DFT results

[r²SCAN+rVV10] freestanding (11-20)-oriented film of wurtzite ZnO (P63mc, 10 cation layers thick), 29 Å² surface cell, 1 O swapped for NH on each of the top and bottom faces (remark: not checked against measurements): mean metal–ligand bond length of surface NH species attached to 3 metal centres = 1.93 Å, average Bader charge of surface NH bonded to 3 cations = -1.01 e, mean bond distance from surface O to its 3 nearest-neighbor cations = 1.90 Å, average q_Bader of surface O bound to 3 cations = -1.23 e